With SG4, we obtain for Au3PO4 (P-3m1, no. 164) a density of states N(E) averaged over approximately EF ± 0.4 eV of 0.518 states/eV per atom. Calculations on YLuCo4Ge4 (Cmmm) with DFT (r2SCAN) yield a density of states N(E) averaged over approximately EF ± 0.4 eV of 0.580 states/eV per atom, a highest Γ-point phonon frequency of the simulation cell of 315.6 1/cm and a mixing energy relative to YCo2Ge2 and LuCo2Ge2 in the I4/mmm structure of 1.578 meV/atom. Calculations on Ge2Nb4GaSiSb4 (I-42m, no. 121) with hybrid DFT (HSE06) yield a density of states N(E) averaged over approximately EF ± 0.4 eV of 0.209 states/eV per atom, a highest Γ-point phonon frequency of the simulation cell of 327.7 1/cm and a mixing energy relative to GeNb2SiSb2 and GeNb2GaSb2 in the P-4m2 structure of -10.18 meV/atom. Calculations on ScTiZr6Cu4 (I4mm, no. 107) with DFT (LDA) yield a density of states N(E) averaged over approximately EF ± 0.4 eV of 0.757 states/eV per atom. With r2SCAN+rVV10, we obtain for nickel oxide (NiO) (P42/mmc, no. 131) a density of states N(E) averaged over approximately EF ± 0.4 eV of 0.379 states/eV per atom. Calculations on TiNbSe4 (P2/m) with optB88-vdW yield a density of states N(E) averaged over approximately EF ± 0.4 eV of 0.551 states/eV per atom. With rVV10, we obtain for Pt3TeS4Se (R3, no. 146) a density of states N(E) averaged over approximately EF ± 0.4 eV of 0.209 states/eV per atom, a Voigt–Reuss–Hill shear modulus of 32.47 GPa, an E_VRH of 80.62 GPa, a C11 of 170.6 GPa, a C12 of 53.80 GPa and a C13 of 32.39 GPa. With hybrid DFT (HSE06), we obtain for WTiGeSi3 (P4/mmm, no. 123) a density of states N(E) averaged over approximately EF ± 0.4 eV of 0.258 states/eV per atom. Calculations on AlInGaBSb3As (Pm, no. 6) with TASK yield a density of states N(E) averaged over approximately EF ± 0.4 eV of 0.056 states/eV per atom. With r2SCAN-L, we obtain for Ga6N2P3As (P3m1, no. 156) (under biaxial strain of +3% in the (0001) plane, other dimensions fixed) a density of states N(E) averaged over approximately EF ± 0.4 eV of 0.057 states/eV per atom, a strain-induced change in total energy of 22.47 meV/atom and a mean in-plane stress σ∥ (positive = tensile) of 5.860 GPa. Calculations on Ta2Pd5RuSi4 (I4/mmm) with DFT (PBEsol) yield a density of states N(E) averaged over approximately EF ± 0.4 eV of 0.659 states/eV per atom, a Voigt–Reuss–Hill shear modulus of 48.17 GPa, an E_VRH of 134.4 GPa, a highest Γ-point phonon frequency of the simulation cell of 320.5 1/cm, a Poisson's ratio from the Hill-averaged bulk and shear moduli of 0.395 and a polycrystalline P-wave velocity of 5.058 km s⁻¹. Calculations on Hf5Ta3V4 (I4mm, no. 107) with DFT (PBEsol) yield a density of states N(E) averaged over approximately EF ± 0.4 eV of 1.317 states/eV per atom, a highest Γ-point phonon frequency of the simulation cell of 272.4 1/cm and a mixing energy relative to Ta2V and Hf2V in the P4/nmm structure of 58.97 meV/atom. With r2SCAN+rVV10, we obtain for Zr2TiTe6 (R-3, no. 148) a density of states N(E) averaged over approximately EF ± 0.4 eV of 0.385 states/eV per atom and a highest Γ-point phonon frequency of the simulation cell of 232.8 1/cm. Calculations on Cs2CoCl6 (Fm-3m, no. 225) with hybrid DFT (HSE06) (remark: doubtful: the run may have ended in a false, metastable or unconverged electronic or spin state) yield a density of states N(E) averaged over approximately EF ± 0.4 eV of 0.657 states/eV per atom, a spin polarization near EF of -72.00 % and a largest local spin magnetic moment μ_spin of 0.145 μ_B. With DFT (LDA), we obtain for ordered WS1.5Se0.5 (Imm2, no. 44) a density of states N(E) averaged over approximately EF ± 0.4 eV of 0.456 states/eV per atom. Calculations on YHfB4 (P6/mmm) (2 + 2 superlattice) with rMS-RPBEl yield a density of states N(E) averaged over approximately EF ± 0.4 eV of 0.222 states/eV per atom. With vdW-DF-C09, we obtain for ordered Zr0.5Ti0.5 (P-3m1, no. 164) (2/2 superlattice) a density of states N(E) averaged over approximately EF ± 0.4 eV of 1.267 states/eV per atom. With hybrid DFT (HSE06), we obtain for TiNbGe2As2 (P4mm) a density of states N(E) averaged over approximately EF ± 0.4 eV of 0.233 states/eV per atom. Calculations on Cd3Ga3Bi3SeS2 (Cm) with DFT (PBEsol) yield a density of states N(E) averaged over approximately EF ± 0.4 eV of 0.063 states/eV per atom. Calculations on Cr5Cu (P2/m) with hybrid DFT (HSE06) yield a density of states N(E) averaged over approximately EF ± 0.4 eV of 0.626 states/eV per atom. With DFT (PBEsol), we obtain for Nb3V2Zn (Cmmm, no. 65) a density of states N(E) averaged over approximately EF ± 0.4 eV of 1.169 states/eV per atom, a Voigt–Reuss–Hill shear modulus of 44.29 GPa, an E_VRH of 122.8 GPa, a highest Γ-point phonon frequency of the simulation cell of 265.2 1/cm, a mixing energy relative to V5Zn and Nb5Zn in the Cmmm structure of 38.67 meV/atom and a Poisson's ratio from the Hill-averaged bulk and shear moduli of 0.386. With r2SCAN+rVV10, we obtain for FePb (Cmmm, no. 65) a density of states N(E) averaged over approximately EF ± 0.4 eV of 0.551 states/eV per atom, a spin polarization near EF of -25.37 % and a largest local spin magnetic moment μ_spin of 2.875 μ_B. Calculations on AuSn (I4/mmm, no. 139) with hybrid DFT (HSE06) yield a density of states N(E) averaged over approximately EF ± 0.4 eV of 0.414 states/eV per atom. With HSEsol, we obtain for ZnInAl3 (Cm, no. 8) a density of states N(E) averaged over approximately EF ± 0.4 eV of 0.344 states/eV per atom.